1. NiAs-type CuSn (#194): RPBE (remark: not checked against measurements) aa component of the squared intraband plasma frequency, (ħω_p,aa)² 67.3 eV², ħ²ω_p² (Drude, E ∥ c) 53.4 eV²